Calculated properties

crystal; symmetry; case; theory; remark; result
cubic Laves phase TiCr2; -; silicon substituting for chromium, 1 in 16; r²SCAN+rVV10; -; substitution energy E_sub -1.6 eV
Mg12InSn3; P4/mmm; -; r²SCAN+rVV10; -; density of states within about 0.4 eV of the Fermi energy 0.324 states/eV per atom
IrRh3Cu3(0001); P63/m; 4.3 Å film; optB88-vdW; -; theoretical energy gap 0.0 eV
Ti4AuZn(110); P4/mmm; 6.4 Å film; HSE06; -; density of states within about 0.2 eV of the Fermi energy 0.860 states/eV per atom
hexagonal BaFeO3; -; -; r²SCAN+rVV10; doubtful: it includes the strain energy of another functional's geometry; E_form -2.3 eV per atom
Co6Pd2Ni; C2/m; -; PBEsol; -; total magnetic moment per atom 1.3 μ_B/atom
CaIr4Zn8; I4/mmm; -; rMS-RPBEl; -; density of states within about 0.4 eV of the Fermi energy 0.415 states/eV per atom
Ag2HgGeSSe3(010); Cm; 16.6 Å film; HSE06; -; theoretical smallest direct gap 1.389 eV
Cu2Al2SeTe3; Cm; -; PBEsol; doubtful: the gap is so narrow that the bands may be inverted; electron band mass 0.10 m₀
ZrTiCu; -; (110) film, about 9 Å thick, with Au for the outermost Cu; HSE06; -; theoretical energy gap 0.0 eV
FrY2F7; Cmmm; neutral yttrium self-interstitial, 30-atom cell, from the pure elements; PBEsol; -; ΔE_f 4.1 eV
NiAs-type PtSn; P63/mmc; V substituting for Sn, 1 in 16; r2SCAN; doubtful: the run may have ended in a false, metastable or unconverged electronic or spin state; substitution energy E_sub 1.1 eV